At the DFT-PBEsol level, NZr₂ (P3̄m1) shows a D(E) averaged from about 0.4 eV below to about 0.4 eV above E_F of 0.802 states/eV per atom.
At the DFT-HSE06 level, B₈CrNb (C2/m) shows a D(E) averaged from about 0.4 eV below to about 0.4 eV above E_F of 0.156 states/eV per atom, a Hill-averaged shear modulus G_H of 226.7 GPa, a Young's modulus (Voigt–Reuss–Hill average) of 531.9 GPa, a highest zone-center phonon frequency of the computed cell of 947.2 cm-1, a mixing energy relative to CrB₄ and NbB₄ in the Immm structure of 60.40 meV per atom and an isotropic Poisson ratio (VRH) of 0.173.
According to DFT-r2SCAN, a neutral missing Si atom (VSi) (next to 4 Hf, 1 Si and 4 Ta) in Hf₂Si₄Ta₃ (P2₁/c) (36-atom supercell) has a D(E) averaged from about 0.4 eV below to about 0.4 eV above E_F of 0.292 states/eV per atom.
At the HSE12s level, Ga substituting for Al (GaAl) (site 3 of 4) in Al₄Mo₃N₄Ti₅ (P3m1) (x_Ga = 25%) shows a D(E) averaged from about 0.4 eV below to about 0.4 eV above E_F of 0.419 states/eV per atom.
According to DFT-r2SCAN, a neutral missing Hf atom (VHf) in Hf₃N₈TaZr₃ (R3̄m) (30-atom supercell) has a D(E) averaged from about 0.4 eV below to about 0.4 eV above E_F of 0.208 states/eV per atom.
According to DFT-HSE06, neutral interstitial N (Nᵢ) in Ag₂IrZn₅ (C2/m) (32-atom supercell) has a D(E) averaged from about 0.4 eV below to about 0.4 eV above E_F of 0.224 states/eV per atom.
According to DFT (LDA), Pt substituting for Al in NiAs-type AlP (P63/mmc) (1 in 18) has a D(E) averaged from about 0.4 eV below to about 0.4 eV above E_F of 0.149 states/eV per atom.
According to DFT-PBEsol, Se substituting for Bi in BaMn2Bi2 (I4/mmm) (1 in 10) (remark: not the ground state; doubtful: it relaxed to a cell whose proportions differ from the given one's by over 8%) has a D(E) averaged from about 0.4 eV below to about 0.4 eV above E_F of 0.830 states/eV per atom, a spin polarization near the Fermi level of -37.50 %, a total spin magnetic moment of the cell of 38.14 μ_B and a maximum atom-resolved spin moment of 3.770 μ_B.